Simulation summary

crystal	symmetry	theory	mean ACBN0 U_p of the most electronegative anion [eV]
F3 Hg1 K1	Pnma	PBEsol with ACBN0's U's	6.3
Cr3 O12 Sc2	Fmm2	PBEsol with ACBN0's U's	7.8
F6 O2 Ru1 V1	Amm2	PBEsol with ACBN0's U's	7.1
InVO2F4	P-1	PBEsol with ACBN0's U's	8.5